DFT results

[r2SCAN molecular dynamics] rearranged form of amorphous HfO2 with F, then modified (O replaced by 2 F: 3.3 per nm²), recoil ejection of HfF from the surface, kick along the outward normal to the group HfF as a whole, which has 1 Hf-O and 5 Hf-F bonds to the surface and whose Hf lies 2.21 Å below the highest atom, 1.19 nm² cell at 0 K, one trajectory after a recoil of 15.31 eV, the departing fragment being the kicked atoms with any ligands that hung on them, less any that have broken away (remark: may be off, as the trajectory didn't conserve energy well; a learned potential made the glass): restoring force acting on the outgoing fragment, t = 140.55 fs = -2.10 eV/Å, restoring force acting on the outgoing fragment, t = 164.54 fs = -0.93 eV/Å, restoring force acting on the outgoing fragment, t = 188.53 fs = 0.70 eV/Å, restoring force acting on the outgoing fragment, t = 209.53 fs = 1.80 eV/Å, restoring force acting on the outgoing fragment, t = 236.53 fs = 2.78 eV/Å
[r2SCAN molecular dynamics] p(2×2)-reconstructed Si(100) slab (initially adsorbate-free, tilted dimers) with Cl added at a surface density of 13.5 nm⁻², recoil ejection of SiCl3 from the surface, kick along the outward normal to the group SiCl3 as a whole, which has 1 Si-Si bond to the surface and whose Si lies 1.88 Å below the highest atom, 1.18 nm² cell at 0 K, one trajectory after a recoil of 3.445 eV, the departing fragment being the kicked atoms with any ligands that hung on them, less any that have broken away (remark: may be off, as the trajectory didn't conserve energy well): restoring force acting on the outgoing fragment, t = 532.43 fs = -0.29 eV/Å, restoring force acting on the outgoing fragment, t = 774.89 fs = -0.95 eV/Å, restoring force acting on the outgoing fragment, t = 890.15 fs = 0.11 eV/Å